First-principles data

clean (110) facet of In<sub>0.5</sub>Ga<sub>0.5</sub>As, etch step *InCl + HCl(g) → *InCl-Cl + H (on 1 As) (HCl splitting its H-Cl bond; once the site has reacted with 1 HCl), 1.46 nm² surface cell
functional: r²SCAN+rVV10
remark: the alloy is an ordered stand-in; the saddle covers only a later part of the step; charges from the smooth valence density
total Bader charge of the atoms that came from the gas (at the transition state): -0.19 e

single-silanol-terminated (101) surface of α-cristobalite SiO<sub>2</sub> with a hydroxyl density of 4.9 nm⁻², etch step (*NH)2(*O)SiF + CH3F(g) → (*NH)2SiF2 + *OCH3 (CH3F breaking the Si-O back bond; NH in place of two of the site's O neighbours), 1.63 nm² surface cell
functional: r²SCAN+rVV10
remark: charges from the smooth valence density
total Bader charge of the atoms that came from the gas (after the step, with any gaseous product gone): -0.28 e

GaN(10-10), with one F on each top Ga and one H on each top N, etch step *GaF + *NH + HF(g) → *GaF-F + *NH-H (HF splitting its H-F bond over GaF and NH), 0.99 nm² cell
functional: r²SCAN+rVV10
remark: charges from the smooth valence density
total Bader charge of the atoms that came from the gas (at the transition state): -0.13 e
total Bader charge of the atoms that came from the gas (with the products adsorbed): -0.20 e

clean InP(110), reaction In(CH3)3(g) → In(CH3)2* + CH3* (dissociative adsorption; In(CH3)2 goes to the P atom and CH3 to the In atom) at two top atoms that face each other across a trough (bare In and bare P), 1.47 nm² cell
functional: r²SCAN+rVV10
remark: charges from the smooth valence density
total Bader charge of the atoms that came from the gas (with the products adsorbed): 0.09 e